{"formula": "m-zirconia", "case": "Pb_{Zr}, defect charge +1, electron spin 1/2, point symmetry ~C1", "xc": "DD-PBE0 on HSE06 geometries", "total spin population on the O atoms [electrons]": 1.04, "total spin population on the Pb atoms [electrons]": 0.00, "total spin population on the Zr atoms [electrons]": -0.04}